First-principles data

Q: What does r2SCAN+D4 give for chalcopyrite ZnGeP2 (I-42d) (remark: the highest polar mode's)?
A: The ω_TO(Γ) is 400 cm-1.